Task: estimate the vdW-DF3-opt1 result for a (100)-oriented film of BaPd2Sb2 (roughly 7 Å in thickness, outermost Pd sites occupied by Pt).
Answer: work function φ 3.93 eV

Q: What does HISS give for a (10-11) film of Ta6Al7 (about 13 Å thick, with Ge for the outermost Al)?
A: The work function φ is 3.93 eV.

Task: estimate the DFT-r2SCAN result for the (110) surface of Zr4AuAg [P4/mmm] (6.9 Å film).
Answer: work function φ 3.74 eV

Task: estimate the DFT-HSE06 result for a (001)-oriented film of TiPtAu (thickness ≈ 8 Å, indices referred to the ordered cell).
Answer: work function φ 5.19 eV

Q: What does r²SCAN+SOC give for the (110) surface plane of cubic RuPdAs [F-43m] (12.1 Å thick film)?
A: The work function φ is 4.70 eV.

Task: estimate the HSE12s result for the (11-20) surface plane of hexagonal CoPd [P-6m2] (5.3 Å thick film).
Answer: work function φ 4.46 eV

Q: What does DFT (LDA) give for an ultrathin sheet of monoclinic SnMoSe3Te [Pm] (layer count 1) (remark: doubtful)?
A: The work function φ is 5.57 eV.

Task: estimate the DFT-r2SCAN result for the (11-20) surface of Sc2InS [R3m] (7.0 Å film).
Answer: work function φ 2.96 eV